DFT results

PET-OMAD-S (machine-learned potential) predicts that ordered Ba0.5Sr0.5Sc2S2Se2 (C222) (remark: doubtful: the cell and its end members may not have kept one structure) has an energy of mixing from BaSc2S2Se2 and SrSc2S2Se2 in the Cccm structure of 0.156 meV/atom.